W₃Ag (#225) by vdW-DF-cx (remark: doubtful: the cell and its end members may not have kept one structure) → mixing energy relative to W and Ag in the Im-3m structure 671.6 meV/atom